PtCa2Si3 (space group Fmmm) by r²SCAN => shear elastic modulus 51 GPa, Young's modulus (Y) 126 GPa